- FrUTaO6 (space group P4122): r²SCAN density 7.74 g/cm³, energy above competing phases -35 meV/atom
- Cs3ZnI5 (space group I4/mcm): r2SCAN+rVV10 density 4.45 g/cm³, energy above competing phases -1 meV/atom, cohesive energy 2.71 eV/atom
- Cs2TiN2 (space group Ibam): r²SCAN density 4.48 g/cm³, cohesive energy 3.90 eV/atom
- Zn3Al4Zr3N10 (space group R3m): r²SCAN density 5.15 g/cm³
- TlAsSe2 (space group Cm): r²SCAN density 6.72 g/cm³, cohesive energy 2.74 eV/atom
- NbWNO7 (space group Imm2): r2SCAN+D4 density 5.50 g/cm³, energy above competing phases 153 meV/atom
- LaAuAl4Si2 (space group R-3m): r²SCAN density 5.08 g/cm³, energy above competing phases -4 meV/atom, cohesive energy 4.37 eV/atom, states at Fermi level 0.22 per eV per atom
- terbium orthophosphate (space group I4_1/amd): r²SCAN density 5.82 g/cm³, energy above competing phases -200 meV/atom
- CaRh2As2 (space group I4/mmm): r²SCAN density 7.28 g/cm³, energy above competing phases 38 meV/atom, cohesive energy 4.58 eV/atom, states at Fermi level 0.51 per eV per atom
- ZrCuGeSb (space group P4/nmm): PBE density 7.64 g/cm³, energy above competing phases 38 meV/atom, cohesive energy 4.45 eV/atom, states at Fermi level 0.17 per eV per atom
- TiP-type HfAs (space group P6_3/mmc): r²SCAN density 10.65 g/cm³, energy above competing phases -192 meV/atom, cohesive energy 5.77 eV/atom, states at Fermi level 0.29 per eV per atom
- lead chloride iodide (space group P4/nmm): r2SCAN+rVV10 density 6.74 g/cm³, energy above competing phases 15 meV/atom, cohesive energy 3.05 eV/atom